Q: What does optPBE-vdW give for Br on the Te site in Ga₄TeSe₃ in Pmn2₁, orthorhombic (site fraction 1/4) (remark: doubtful)?
A: The ΔE_sub is -0.05 eV.